With ωB97M-V without VV10//ωB97X-D3(BJ), we obtain for gaseous LuF (name: lutetium monofluoride) (remark: not checked against measurements) an orientationally averaged static electronic polarizability of 14.1 Å3.